| formula | symmetry | functional | remark | result |
|---|---|---|---|---|
| ordered In0.25Al0.5Ga0.25Sb | I-4 | DFT-r2SCAN | - | m_h* (harmonic average over directions) 0.136 m_e; highest phonon frequency at q = 0 for the cell used in the calculation 320.7 cm⁻¹; mixing energy relative to InAl3Sb4 and InGa3Sb4 in the I-42m structure 2.709 meV per atom |
| IKMgTe | P3m1 | DFT-PBEsol | - | m_h* (harmonic average over directions) 0.473 m_e; G_Hill 8.33 GPa; Young's modulus E in the Hill approximation 22.14 GPa; elastic stiffness constant C11 35.70 GPa; elastic stiffness constant C12 14.02 GPa |
| AuO3Sc | Cmmm | DFT-PBEsol | - | m_h* (harmonic average over directions) 1.971 m_e; G_Hill 52.99 GPa; Young's modulus E in the Hill approximation 142.8 GPa; Poisson's ratio (Hill) 0.348; polycrystalline longitudinal sound velocity 5.477 km/s; aggregate shear-wave velocity V_S 2.646 km/s |
| ordered Zn0.2Cd0.8Se0.2Te0.8 | Imm2 | DFT-r2SCAN | - | m_h* (harmonic average over directions) 0.223 m_e |
| ScIn2AlN4 | C2/m | MS0 | - | m_h* (harmonic average over directions) 0.489 m_e |
| Si11Sn | P-4m2 | TPSS | - | m_h* (harmonic average over directions) 0.232 m_e |
| AlCuSe4Si | I-4 | DFT (LDA) | doubtful | m_h* (harmonic average over directions) 0.838 m_e |
| AsRhTi | F-43m | DFT-PBEsol | - | m_h* (harmonic average over directions) 0.590 m_e; G_Hill 59.92 GPa; Young's modulus E in the Hill approximation 161.2 GPa; elastic stiffness constant C11 229.2 GPa; elastic stiffness constant C12 145.1 GPa |